{"compound": "Zr2SnO6", "space_group": "P-31m, No. 162", "method": "B3LYP, of the electrons alone, at long wavelengths", "refractive index anisotropy (Δn)": 0.178, "refr. index": 2.096}